First-principles data

When CSn7 (Pm) is calculated with DFT-r2SCAN, the wavenumber of the lowest-lying optical phonon at the Brillouin zone centre (negative if imaginary) is 27.22 cm-1. When Ga3Al2Sb5 (C2) is calculated with CAM-B3LYP, the volume is 29.0 A^3/atom. When MgPbSn4Se6 (P2/m) (+3.6% shear strain between [001] and [010]) is calculated with DFT-r2SCAN (remark: without LO-TO splitting), the highest-frequency Γ mode without LO–TO splitting is 204 cm-1. We ran DFT-PBEsol on Mg2PdSr (R3m) and found that its mean ρ0 × λ over crystal directions is 13.30 10⁻¹⁶ Ω m², its in-plane ρλ product is 11.77 10⁻¹⁶ Ω m², its ρ0λ along c is 17.98 10⁻¹⁶ Ω m², its Poisson's ratio (Hill) is 0.325, its speed of sound (longitudinal, polycrystalline) is 3.754 km s⁻¹ and its polycrystalline transverse sound velocity is 1.914 km s⁻¹. We ran HSE12s on CaCo2O6 (P-31m) (+1.5% uniaxial strain along [11-20]) and found that its largest local magnetic moment (spin contribution) is 1.055 Bohr magnetons and its σ_uniaxial (tensile > 0) is 2.348 GPa. When Cu2GaPt (P4/mmm) is calculated with DFT-r2SCAN (remark: doubtful: differences from other cells or methods may come from unequal k-meshes, smearings or other settings), the wavenumber of the lowest-lying optical phonon at the Brillouin zone centre (negative if imaginary) is 110.8 cm-1. When MoP2 (C2/m) (-1.5% (001) biaxial strain) is calculated with DFT-HSE06, the volume is 14.0 A^3/atom. When Rb2SrSnPbSe4 (Cm) is calculated with PET-MAD-S 1.6 (machine-learned potential), the volume is 34.3 A^3/atom. We ran DFT-PBEsol on HfIr (P4/mmm) and found that its wavenumber of the lowest-lying optical phonon at the Brillouin zone centre (negative if imaginary) is 128.7 cm-1. We ran DFT-r2SCAN on ZrTiCSe (P-6m2) and found that its a is 3.380 Å, its lattice parameter c is 12.11 Å, its crystallographic density Dx is 6.380 g/cm^3 and its average distance from each atom to its closest neighbor is 2.363 Å. When Ge5Si3 (R3m) (-1.2% uniaxial strain parallel to [11-20]) is calculated with DFT-HSE06 (remark: without LO-TO splitting), the highest-frequency Γ mode without LO–TO splitting is 420 cm-1. We ran rVV10 on GeTe (I4/m) and found that its wavenumber of the lowest-lying optical phonon at the Brillouin zone centre (negative if imaginary) is 30.01 cm-1. We ran DFT-HSE06 on BaO6SrZr2 (Imm2) and found that its calculated minimum direct band gap is 5.119 eV. When A15 IrMo3 (under 5 GPa pressure) is calculated with DFT-PBEsol, the volume is 14.8 A^3/atom. When B8MgTa3 (P6/mmm) is calculated with DFT-PBEsol (remark: without LO-TO splitting), the highest-frequency Γ mode without LO–TO splitting is 836 cm-1. When Y3Ru2Au (P4/mmm) (+3% uniaxial strain along [100]) is calculated with r2SCAN-L, the volume is 21.1 A^3/atom. We ran DFT-HSE06 on Al2AsGa2N3 (P3m1) (remark: doubtful: it includes the strain energy of another functional's geometry) and found that its formation energy is -0.73 eV per atom. We ran SevenNet-l3i5 (machine-learned potential) on AsBi3In4 (R3m) and found that its formation energy is -0.01 eV per atom. We ran DFT-r2SCAN on B2BrClO6Sr4 (P3m1) and found that its crystallographic density Dx is 3.907 g/cm^3, its average distance from each atom to its closest neighbor is 1.966 Å, its a is 5.292 Å, its lattice parameter c is 10.22 Å and its mean first-shell distance at the Sr site is 2.633 Å. We ran DFT-PBEsol on cubic perovskite BaNbO3 (under 10 GPa pressure) (remark: without LO-TO splitting) and found that its highest-frequency Γ mode without LO–TO splitting is 608 cm-1. We ran WC on InO (I4/mmm) (under 2 GPa pressure) and found that its calculated minimum direct band gap is 0.677 eV. When Ag4LaY (F-43m) is calculated with DFT-HSE06 (remark: without LO-TO splitting), the highest-frequency Γ mode without LO–TO splitting is 175 cm-1. When CdHgZn2S4 (P-42m) is calculated with vdW-DF-cx, the formation energy is -0.71 eV per atom. When AuClS (P-1) is calculated with rVV10, the formation energy is -0.29 eV per atom.